Computed values

defect complex of a threefold-coordinated vacancy and an adjacent lanthanum impurity in HfO₂ at Δμ(O) = −4.4 eV by VASP (HSE06 single points, Freysoldt) (remark: Fermi level 2 eV below the conduction edge) => ΔEf 2.77 eV
CuI, doped with 10^15 cm⁻³ Zn, grown at 150 °C with anion share 1 by VASP (PBEsol with hybrid band edges) => log10 of the free hole concentration p in cm⁻³ 18.84, acceptor ionization energy EA 0.150 eV, common logarithm of the compensating charge per cubic centimetre 15.21
Ba2CaTeO6 [Fm-3m] by r²SCAN, with faces that PET-OMat relaxed and DFT didn't => E_f of a 5 nm particle (ML-relaxed slabs, no DFT relaxation) -2.515 eV/atom
CaPd6Bi [Pmma], interstitial H by r2SCAN => binding energy for single-H insertion 0.46 eV, relaxation volume of one H interstitial 3.3 Å³, net cell magnetic moment change ΔM for one added H atom 0.00 Bohr magnetons
Al₂CaO₄ [P2₁/m], neutral calcium vacancy defect (Vac_Ca), under calcium-rich conditions by r2SCAN => defect formation enthalpy ΔHf 9.82 eV
AsLa₂OsSi [P4/nmm] by r2SCAN => mean atomic volume 25.2 A^3/atom
GdRu2SiC [Cmcm] by r2SCAN => volumetric mass density 8.78 g/cm3, signed distance to the hull of all other phases (positive above) -82 meV/atom, cohesive energy of the solid 6.44 eV/atom, N(EF) 0.44 per eV per atom
ZnTe with 5% CdTe, doped with 10^19.9 cm⁻³ P, grown at 1000 °C with anion share 0.4 by VASP (PBEsol) => log10 of the free hole concentration p in cm⁻³ 19.90, common logarithm of the compensating charge per cubic centimetre 15.05, supersaturation in energy terms -0.163 eV
AcPtSi [P4/nmm] by r²SCAN+rVV10 => calculated band gap Eg 0.00 eV
CdCu₄HgS₄ [C2] by r2SCAN => volumetric mass density 6.09 g/cm3, signed distance to the hull of all other phases (positive above) 47 meV/atom, cohesive energy of the solid 3.20 eV/atom
BaFe₂KO₆ [R-3m] by r²SCAN+U => energetic preference for ferromagnetism over the lowest-lying alternative ordering -28 meV per magnetic atom
TbNi2B6 [Cmmm] by PBEsol (remark: 4f moments left out) => magnetic moment per atom 0.00 μB per atom